Simulation summary

glassy InGaZnO4, O atom (bonded to 2 In and 2 Zn; 3.12 Å from the defect) at interstitial H (charge +1; as a hydroxyl; nearest metals Zn at 2.3 Å, Ga at 2.5 Å, Zn at 2.6 Å, Ga at 2.7 Å and Zn at 3.4 Å) by r²SCAN (remark: not checked against measurements; a learned potential made the glass; without the cell's charged background, about 0.2 eV higher per unit of positive charge; with the core hole its sign may differ) → O 1s XPS binding energy shift (initial-state approximation) referenced to the mean of all O sites in the defect-free film 0.08 eV, initial-state chemical shift of the O 1s XPS binding energy from the same atom's defect-free value 0.60 eV